Calculated properties

the free ion's multiplets run on rhombohedral CaCeAlGeO6 [#146] finished: effective magnetic moment of the free f ion at 300 K = 2.6 μB
the free ion's multiplets run on monoclinic Ce2Mo3O12 [#15] finished: effective magnetic moment of the free f ion at 300 K = 2.6 μB
the free ion's multiplets run on orthorhombic UGeTe4 [#36] finished: effective magnetic moment of the free f ion at 300 K = 3.7 μB
the free ion's multiplets run on cubic Eu3Al2Si3O12 [#230] finished: effective magnetic moment of the free f ion at 300 K = 7.9 μB
the free ion's multiplets run on rhombohedral GdB3O6 [#146] finished: effective magnetic moment of the free f ion at 300 K = 7.9 μB